Q: What does r2SCAN+rVV10 give for Fe_Se in free-standing monolayer 2H-WSe2?
A: The preferred charge state when the Fermi level lies at the middle of the band gap is 0.00 e.

Task: estimate the rev-vdW-DF2 result for Ru on Mo's site beside a vacancy of S in free-standing monolayer 2H-MoS2.
Answer: preferred charge state when the Fermi level lies at the middle of the band gap 0.00 e

Task: estimate the rev-vdW-DF2 result for interstitial tungsten within the layer of free-standing single-layer 2H-WS2 (remark: a further charge may be stable).
Answer: preferred charge state when the Fermi level lies at the middle of the band gap 0.00 e